Calculated properties

- aqueous [Ge(C2O4)(OH)2(H2O)2], octahedral, singlet, ligand bound by 2 carboxyl O; ligand, in any protonation state: oxalate: B3LYP-D4/C-PCM with 12 explicit outer waters average Ge–O bond distance for coordinated carboxy groups 1.962 Å, average Ge–OH bond length 1.829 Å, average Ge–Ow bond distance 1.950 Å, hydrogen-bond number NHB (donor: solute, acceptor: outer waters) 6, number of H-bonds accepted by the solute from the outer waters 5
- [Ge(C2H4NO2)(OH)3(H2O)](aq), octahedral, singlet, ligand bound by 1 amine N and 1 carboxyl O; ligand, in any protonation state: glycinate: B3LYP-D4/C-PCM with 12 explicit outer waters average Ge–O bond distance for coordinated carboxy groups 1.942 Å, mean length of the Ge–N bonds to the ligand's amine donors 2.051 Å, average Ge–OH bond length 1.859 Å, average Ge–Ow bond distance 2.046 Å, hydrogen-bond number NHB (donor: solute, acceptor: outer waters) 5, number of H-bonds accepted by the solute from the outer waters 7
- [Ge(C2H3O2)(OH)3(H2O)](aq), trigonal bipyramidal, singlet, ligand bound by 1 carboxyl O; ligand, in any protonation state: acetate: B3LYP-D4/C-PCM with 12 explicit outer waters average Ge–O bond distance for coordinated carboxy groups 1.993 Å, average Ge–OH bond length 1.786 Å, average Ge–Ow bond distance 1.973 Å, hydrogen-bond number NHB (donor: solute, acceptor: outer waters) 4, number of H-bonds accepted by the solute from the outer waters 5